Computed values

Calculations on W3B4 [P-4m2] with r²SCAN yield a ΔE_f of -0.24 eV/atom.
With Boltzmann transport with scattering in proportion to the density of states (r2SCAN's bands fitted to HSE06's, with spin-orbit coupling), we obtain for hafnium monosulfide [I4_1md] a Seebeck coefficient α (no doping, 300 K, 1/τ ∝ DOS) of 271 uV/K, a S (n-type, 10²⁰ cm⁻³, 300 K, τ ∝ 1/DOS) of -72 uV/K and a thermopower at p = 10²⁰ cm⁻³ and T = 300 K with a scattering rate proportional to the density of states of -5 uV/K.